At the transition-state theory on HSE06-D3(BJ)//r2SCAN+rVV10 with a ωB97M-V cluster correction level, the etch step (*O)SiF3 + CHF3(g) → *OCHF2 + SiF4(g) (CHF3 breaking the last Si-O back bond; once the site has reacted with 2 HF) on a-SiO2 (4.1 F/nm²) (at the Si that starts bonded to F at 1.56, F at 1.57, F at 1.57 and O at 1.60 Å, whose 1.60 Å bond breaks, 1.45 nm² cell) (remark: r2SCAN+rVV10 missed its lab check on barriers; a lower path may exist; one patch of a glass that a learned potential made; one site of one small amorphous model; the surface is metastable, as it has a lower form) shows a base-10 logarithm of the reaction rate in s⁻¹ per unoccupied site, starting from the gaseous reactant at 1 Torr and 25 °C of -49.4, a base-10 logarithm of the reaction rate in s⁻¹ per unoccupied site, starting from the gaseous reactant at 1 Torr and 250 °C of -27.8, a base-10 logarithm of the reaction rate in s⁻¹ per unoccupied site, starting from the gaseous reactant at 1 Torr and 600 °C of -16.1, a base-10 logarithm of the first-order rate constant in s⁻¹ for reaction of the adsorbed reactant at 25 °C of -42.6, a base-10 logarithm of the first-order rate constant in s⁻¹ for reaction of the adsorbed reactant at 250 °C of -19.6 and a base-10 logarithm of the first-order rate constant in s⁻¹ for reaction of the adsorbed reactant at 600 °C of -7.3.
At the ωB97M-V/SMD//B3LYP-D4 with 12 explicit outer waters level, the aqueous equilibrium [CuBr(H2O)3] + Br⁻ ⇌ [CuBr2]⁻ + 3 H2O (remark: this method missed its lab check; the method's mean absolute error on like measurements is 2.5 log units) shows a log10 of the stability constant at 25 °C of 2.3 and a standard reaction Gibbs energy at 25 °C of -13.3 kJ/mol.
According to PBEsol, diffusion of the pair of substitutional Zn and a vacancy on Al sites along the Σ5 (210)[001] symmetric tilt grain boundary in L12 Al3Sc (remark: not checked against measurements) has a migration energy along [001] of 0.68 eV, a migration energy along [1-20] of 0.68 eV, a migration barrier along the easiest direction, referenced to bulk of -0.35 eV and a migration barrier in the easiest direction minus the bulk's, plus the segregation energy of -1.56 eV.
At the r2SCAN+rVV10 level, Zn_6 on bare wz-ZnO(10-10) (lowest heaped or upright form) shows a closest Zn···Zn contact within the cluster of 2.39 angstrom, a minimum distance to surface O atoms of 1.93 angstrom, a net Bader charge of the cluster of 1.28 e, a μ_spin(cluster), Hirshfeld of 0.0 μB and an E_adh (vs. isolated cluster at its as-adsorbed geometry, positive if bound) of 6.08 eV.
At the rev-vdW-DF2 level, the band of the C-O stretch of O bonded to C and Ir (mixed with the C-C stretch of CH bonded to two C; the higher in wavenumber of 2 such; 2 modes per cell) at the reacting site after the step Si-H* + Ir(acac)3 → Si-Ir(acac)2* + Hacac on H–Si(100)(2×1) with one Si–H bond per dimer atom (1.2 nm² cell) (remark: the product may have lower forms) shows a mean harmonic wavenumber weighted by IR intensity of 1520 cm⁻¹.
At the TASK on r2SCAN geometries level, GaSb (F-43m) with B on 3.12% of the Ga sites (5.5×10²⁰ cm⁻³) (periodic array of neutral dopants, at the undoped r2SCAN+rVV10 lattice, no spin-orbit coupling) (remark: the same calculation in HSE06 missed its lab check; other states lie between the host-like edges) shows a theoretical doping-induced band gap change between the host-like band edges of -0.089 eV.
According to DD-PBE0 on HSE06 geometries, a Ca–Hf defect pair (CaGa–HfGa) in monoclinic Ga2O3 (charge +1, spin 1/2, on the Ga site with 6 O at a mean 2.00 Å and the Ga site with 6 O at a mean 2.00 Å, about C1 symmetry, nucleus: Ga with 6 O at 1.94 to 2.08 Å, 4.35 Å from the atom with the most spin) has a nuclear quadrupole coupling constant (NQCC) of gallium-69 of 12.1 MHz and a local spin population from Voronoi analysis of 0.000 electrons.
According to ωB97M(2) with measured sublimation enthalpies, Mo(s) growth from the gas-phase reactants MoF5 + 5 Al(CH3)3 with 5 Al(CH3)2F and 5/2 C2H6 as gaseous by-products (remark: the same calculation in ωB97M-V missed its lab check) has a reaction enthalpy at 298 K of -8.88 eV.
According to r2SCAN, an O atom (bonded to 2 In, 1 Ga and 1 Zn; 3.40 Å from the defect) at an O vacancy with one H 2.4 Å away (charge -1; as H on metal; the missing O was bonded to 1 In, 1 Ga and 2 Zn; the metals nearest to the vacant site are In at 1.7 Å, In at 1.9 Å, Ga at 2.5 Å, In at 2.5 Å and In at 3.4 Å) in a-InGaZnO (In:Ga:Zn = 3:2:1) (remark: not checked against measurements; a learned potential made the glass; it may ionize in a larger cell; metals trap two of the electrons, and in HSE06 such forms are almost never as stable as charge +1; without the cell's charged background, about 0.2 eV higher per unit of positive charge; with the core hole its sign may differ) has an O 1s binding energy shift without final-state effects, relative to the O average in the defect-free film of 0.20 eV and an initial-state oxygen 1s core-electron binding energy minus that of the same atom without the defect of 0.05 eV.
According to LAK ΔSCF on r2SCAN geometries, a Ga atom (with a share of the trapped electrons; neighbours O at 1.88, 2.06, 2.07 and 2.12 Å; nearest metal Zn at 2.47 Å; 1.58 Å from the defect) at an O vacancy (charge 0; the missing O was bonded to 1 Ga and 2 Zn; nearest metals Zn at 1.3 Å, Ga at 1.6 Å, Zn at 2.2 Å, Zn at 3.4 Å and Ga at 3.4 Å) in amorphous Ga-Zn oxide (Ga:Zn = 1:2) (remark: not checked against measurements; a learned potential made the glass) has an EB(Ga 2p) − ⟨EB(Ga 2p, defect-free film)⟩ of -0.19 eV.
At the PBEsol + Landauer transport level, the tungsten-containing Σ = 3 (111)[1-10] symmetrical tilt (coherent twin) boundary in face-centred cubic Ir (substituting for Ir, 1.3 solute atoms per nm²) (remark: the same calculation in r2SCAN missed its lab check on pure metals' clean boundaries; may not be converged) shows a RA_doped − RA_clean of 0.0687 fΩ m², a Sharvin-corrected specific resistance of 0.165 fΩ m², a mean reflection coefficient for electrons of 24.0 % and a conductance per area from the Landauer formula of 1.455 ×10¹⁵ S/m².
At the PBEsol ΔSCF on r2SCAN+rVV10 geometries level, an N atom (bonded to 2 C, and to Ti of the surface; one of 2 alike) of intact adsorbed Sn(NMe2)4 on bare C54-TiSi2(001) (coverage 0.64 per nm²) (remark: not checked against measurements; the thin slab distorts; the surface is metastable, as it has a lower form; partly dissociated, with a bond stretched by over 18%; at best metastable, as a reacted form is lower) shows a vacuum-referenced N 1s binding-energy shift (using the adsorbate-free surface work function) relative to N bonded to 2 C and Sn in gaseous Sn(NMe2)4 of -1.56 eV.
According to TASK on r2SCAN geometries, ZnTe (F-43m) with 6.25% of the Te atoms replaced by P (1.1×10²¹ cm⁻³) (periodic array of neutral dopants, at the undoped r2SCAN+rVV10 lattice, no spin-orbit coupling) (remark: the same calculation in HSE06 missed its lab check) has an absorption-edge blueshift of 0.402 eV, a hole Drude effective mass of 0.551 mₑ and a bare plasma frequency ωp of 1.67 eV.
At the rev-vdW-DF2 level, the reaction Ni(dmap)2* → Ni(dmap)* + dmap* on Ni/Si-terminated NiSi(111) precovered with 2.6 H per nm² (1.54 nm² cell, dmap: 1-dimethylamino-2-propoxide) shows a transition-state Ni–O bond length for the bond being broken of 2.73 angstrom, an imaginary frequency of the transition state (magnitude, rigid slab) of 83 cm⁻¹, a net atomic Bader charges summed over the adsorbate in the transition state of -1.70 e and a ΔE_ZPE‡ for the forward reaction of -0.02 eV.
At the HSE06 on r2SCAN geometries level, an O atom (bonded to 2 In and 2 Ga; to 1 In and 2 Ga without the defect; 3.36 Å from the defect) at an O vacancy (charge +2; the missing O was bonded to 2 In and 1 Ga; nearest metals In at 2.1 Å, In at 2.7 Å, Ga at 3.0 Å, Ga at 3.0 Å and Ga at 3.2 Å) in non-crystalline In-Ga oxide of metal composition In:Ga = 1:1 (remark: such values missed their lab check; a learned potential made the glass; includes a lasting rearrangement of the glass; the sign means little, as η is near 1) shows a C_Q(¹⁷O) of 2.82 MHz.
At the r2SCAN on r2SCAN+rVV10 geometries level, a surface Hf atom (bonded to 7 O, and to F of the adsorbate; 4.5 Å below the adsorbate-free surface's top heavy atom) beside reacted F2 (split into 2 × F (on Hf)) on amorphous HfO2 surface at a coverage of 6.7 F atoms per nm² (coverage 0.84 per nm²) (remark: one small patch, and a learned potential made the glass; the surface is metastable, as it has a lower form; other products may be lower) shows a net Bader charge of the hafnium atom in the ground state of 2.63 e and a Bader atomic charge q(Hf) in the core-hole final state, hole charge counted of 2.77 e.
According to PBEsol on r2SCAN+rVV10 geometries, a ferroelectric Pca2_1 Hf0.5Zr0.5O2(111) film sandwiched between Ru(0001) electrodes under short-circuit conditions (6 cation planes thick, ordered alloy, hcp Ru strained to fit the film, abrupt single-domain model, polarization counted from cubic fluorite, with Zn in place of all the outermost cations and 1 O removed for each outermost cation at its top interface, at the top electrode) (remark: the same calculation in r2SCAN+rVV10 missed its lab check; includes any change in the interface's bonding) has a Φn(P away from electrode) − Φn(P toward electrode) of 0.30 eV.
At the r2SCAN on HSE06 geometries level, a Be–vacancy defect pair (BeAl–VAl) in AlN (charge -1, spin 3/2, about Cs symmetry, nucleus: N with 3 Al at 1.87 Å, 3.44 Å from the atom with the most spin) (remark: a state with opposed spins is lower; the ground state is unsure; in a test radical the isotropic part was over 25% off the all-electron value) shows a ¹⁴N isotropic hyperfine coupling constant of 16.6 MHz and a dipolar hyperfine coupling T of ¹⁴N (A∥ = A_iso + 2T) of 11.5 MHz.
According to optB86b-vdW on r2SCAN geometries, Y migration by the vacancy mechanism in IrO2 in P42/mnm (on Ir's site, paired with a vacancy of Ir) (remark: the same calculation in r2SCAN missed its lab check; a structure wasn't relaxed in its final electronic state) has a diffusion activation energy at constant vacancy concentration of 4.13 eV.
At the r2SCAN+rVV10 level, wurtzite ZnS containing 8.33 at.% cadmium relative to total cations (stress-free, one quasi-random Zn44Cd4S48 cell, uniform polarization reversal through the layered hexagonal structure) shows a transition-state cell volume normalized per cation site of 39.77 Å3, a saddle-point c/a ratio of 1.466 and a theoretical band-gap energy (at the transition state) of 1.86 eV.
According to PBEsol on rescaled r2SCAN geometries, (10-10) cleavage of TaN in P-62m, No. 189 (ε-phase structure, with a stepped cut in a cell of 2.91 × 10.40 Å) (remark: not checked against measurements; may be of another magnetic state; may depend on the slab's thickness) has an ideal work of separation to form two relaxed surfaces in the most favorable configuration found with r2SCAN of 6.56 J m-2.
At the one-shot HSE06 on r2SCAN+rVV10 orbitals and geometries level, a vacuum-separated Hf0.5Zr0.5O2 (011) slab containing 12 cation planes and constructed from the non-centrosymmetric orthorhombic structure (space group Pca2_1) (polar axis c, Hf and Zr in alternate planes, with 3 H2O taken up on each face and 1 × (H⁺ taken off on the positive face and H⁺ added on the negative face) per 37 Å² cell) (remark: not checked against measurements; the bare film is only metastable) shows an E_ads(H2O) per cell vs. the bare slab (negative = favourable) of -9.015 eV.
At the binary-encounter-Bethe (BEB) theory on G0W0 levels//ωB97X-D3(BJ) level, gaseous InMeF (name: fluoro(methyl)indium) (remark: this method missed its lab check) shows a total electron-impact ionization cross section at the peak of 8.80 Å².
At the rev-vdW-DF2 level, an ordered monolayer of the thiol C11H24S (R-SH → RS* + ½ H2, R = undecyl) on bare Ni(111) (5.5 molecules per nm², 2 per cell) (remark: this kind of calculation missed its lab check) shows a molecular layer thickness, taken as the vertical distance from the uncoated surface's top atom to the layer's top atom, H not counted of 15.0 angstrom.